bare Mo(110), reaction [C5H13O2Si]* + Mo(PhEt)2 → [C5H13O2Si]Mo(PhEt)* + PhEt (Mo(PhEt)2 = bis(ethylbenzene)molybdenum) at a full inhibitor layer of trimethoxy(propyl)silane (bound by Si(nPr)(OMe)3 → SiC5H13O2* + CH2O* + ½ H2; 2.0 per nm²), 1.54 nm² cell, gas at 10 Pa | transition-state theory on optB88-vdW//r2SCAN+rVV10 (remark: not checked against measurements; from a constrained structure, not a true saddle; with estimated vibrations) | log₁₀ of the net reaction rate per surface site (s⁻¹) at 150 °C, side reactions ignored -8.7 | log₁₀ of the net reaction rate per surface site (s⁻¹) at 250 °C, side reactions ignored -7.3 | log₁₀ of the net reaction rate per surface site (s⁻¹) at 350 °C, side reactions ignored -6.4
InAs (F-43m) with Sn on 3.12% of the In sites (5.6×10²⁰ cm⁻³), periodic array of neutral dopants, at the undoped r2SCAN+rVV10 lattice, no spin-orbit coupling | LAK on r2SCAN geometries (remark: not checked against measurements) | change in VBM energy due to doping, with the host atom cores as reference -0.039 eV | Bloch character retained by the valence band edge 100 % | Sn character of the VBM 0.5 % | shift of the conduction band minimum on doping, referenced to the host atomic cores -0.102 eV | spectral weight retained by the conduction band edge 96 % | Sn contribution to the conduction band minimum 3.1 %